First-principles data

[r2SCAN meta-GGA] Si dangling bond bonded to three C atoms near the interface between nitrided SiO2 and the polar faces of 4H-SiC, 0.7 Å into the 4H-SiC from interface 1, the Si face, (0001), of 4H-SiC against nitrided SiO2, total charge 0, reaction: Si-H + HCl → Si-Cl + H2 (remark: one path at one site in one model; the products have a lower arrangement; not checked against measurements): ΔE of the final state (reference: passivated site alone at q = 0 and free HCl) = 1.29 eV